rhombohedral BaSrIrCu (No. 160) was studied in r2SCAN+rVV10, where its interband part of Im ε(ω) at a photon energy of 0.5 eV equals 30, its interband part of Im ε(ω) at a photon energy of 0.75 eV equals 53, its interband part of Im ε(ω) at a photon energy of 1 eV equals 30, its interband part of Im ε(ω) at a photon energy of 1.25 eV equals 16, its interband part of Im ε(ω) at a photon energy of 1.5 eV equals 13 and its interband part of Im ε(ω) at a photon energy of 2 eV equals 12.

fluorite americium dioxide was studied in r2SCAN, where its interband part of Im ε(ω) at a photon energy of 3 eV equals 0.80 and its interband part of Im ε(ω) at a photon energy of 5 eV equals 4.1.